Simulation summary

1. rhombohedral Al2GaInP4 (R3m), -0.75% [0001] uniaxial strain: PBEsol theoretical smallest direct gap 1.174 eV
2. Cd2GeSiO6 (R3): PET-OMat-S (machine-learned potential) volume 11 Å³/atom